First-principles data

- WRh$_5$ [P$\bar{6}$2m]: r²SCAN+D3(BJ)-ATM+SOC D(E) averaged from about 0.2 eV below to about 0.2 eV above E$_F$ 1.014 states/eV per atom
- YS2 [C2/m]: HSE06 hybrid DFT calculated direct band gap 3.150 eV
- (11$\bar{2}$0)-oriented HfNbCS surface [P$\bar{6}$m2], 5.0 Å thick layer: DFT (PBEsol) D(E) averaged from about 0.2 eV below to about 0.2 eV above E$_F$ 0.490 states/eV per atom
- KYIn$_2$Cl$_6$ [R3], neutral vacant Cl site (site 1 of 2), 30-atom host supercell, chemical potentials taken from the elemental phases: DFT (PBEsol) formation enthalpy 4.0 eV
- Ti$_5$NbC$_2$N$_4$ [P3m1], neutral vacant Ti site (site 3 of 5), 48-atom host supercell, chemical potentials taken from the elemental phases: PET-OMAD-S (machine-learned potential) formation enthalpy 3.2 eV
- Au6Ag5In, (001) film, about 12 Å thick ({110} on the underlying tetragonal axes), with Hg for the outermost Au: HSE06 hybrid DFT (remark: doubtful) D(E) averaged from about 0.2 eV below to about 0.2 eV above E$_F$ 0.257 states/eV per atom
- Sc$_4$TaN$_5$ [Immm]: r2SCAN meta-GGA D(E) averaged from about 0.4 eV below to about 0.4 eV above E$_F$ 0.185 states/eV per atom
- YSc2CBi [P2/m], Ge substituting for Bi, 1 in 6: DFT-LDA (remark: doubtful: it includes the strain energy of another functional's geometry) substitution energy -0.2 eV